Calculated properties

formula, symmetry, functional, spectral reflectance R(λ) at 450 nm [%], spectral reflectance R(λ) at 550 nm [%], spectral reflectance R(λ) at 633 nm [%], spectral reflectance R(λ) at 650 nm [%]
Al2Nb3N, P4_132, r²SCAN, 48, 51, 57, 57